According to DFT (r2SCAN), Be2 Cs1 F8 Tl1 [C2/m] has a number of electrons in occupied 2p states per F atom of 5.6 and a barycentre of the filled part of the F 2p band referenced to the valence band edge E_v of -1.80 eV.

At the r2SCAN+rVV10 level, Bi2 Cl7 Fr1 [Cmmm] shows a number of electrons in occupied 6s states per Bi atom of 2.0, a barycentre of the filled part of the Bi 6s band referenced to the valence band edge E_v of -9.26 eV, a number of electrons in occupied 6p states per Bi atom of 1.8, a number of electrons in occupied 3p states per Cl atom of 5.5 and a barycentre of the filled part of the Cl 3p band referenced to the valence band edge E_v of -1.89 eV.